Calculated properties

Compound & Case & Method & Remark & Hopping barrier to a neighbouring vacant Zr site [eV] \\
\hline
amorphous ZrB2 with one Zr atom replaced by V & averaged over sites & RPBE on r2SCAN geometries & not checked against measurements; a learned potential made the glass; sites were chosen for an easy hop of the host's atom & 1.55 \\
Zr-site Re in amorphous Ni50Zr50 & averaged over sites & r2SCAN & not checked against measurements; a learned potential made the glass; only 1 site gave a value; sites were chosen for an easy hop of the host's atom & 1.04 \\